Computed values

r2SCAN meta-GGA run on AlNTi3 [Pm-3m, #221] finished: formation energy from the elements = -1.03 eV per atom